Simulation summary

Task: estimate the r²SCAN+U result for TaNbVO6 (P-31c).
Answer: elastic stiffness constant C11 350 GPa, elastic stiffness constant C12 147 GPa, elastic stiffness constant C13 168 GPa, elastic stiffness constant C33 315 GPa, elastic stiffness constant C44 159 GPa and elastic stiffness constant C15 -13.5 GPa

Task: estimate the DFT (r2SCAN) result for Li2CaCeS4 (P2/m).
Answer: ΔE_hull 32 meV atom⁻¹, cohesive energy 4.55 eV per atom and volumetric mass density 3.18 g/cm^3